DFT results

According to LDA on r2SCAN+rVV10 geometries, a shorted metal-ferroelectric-metal structure of Pca2_1 Hf0.5Zr0.5O2(001) with Ta-terminated TaN(111) as top and bottom electrodes (8 cation planes thick, ordered alloy, rock-salt TaN strained to fit the film, abrupt single-domain model, polarization counted from cubic fluorite, with 1 O added for each outermost cation at its top interface, polarized toward the top interface) (remark: not checked against measurements; an electrode reconstructed; an electrode reconstructed in the reference capacitor; includes any change in the interface's reconstruction) has an uncorrected oxygen incorporation energy at the stoichiometric interface with respect to O2 at 0 K of -5.01 eV per O added.